Crystal & Space group & Case & Method & Remark & Result \\
\hline
LaYbSe2S & Cmc21 & - & PBEsol & - & bulk elastic modulus 70 GPa \\
rhombohedral Zr$_{6}$InC & R$\bar{3}$, no. 148 & $\mathrm{B_{C}}$, substituted fraction x = 1/4 & PBEsol & doubtful: the average over energy may be far from the value at the Fermi level itself, and can even change the other way & mean density of states in a window of roughly ±0.4 eV centred on E$_{F}$ 0.999 states/eV per atom \\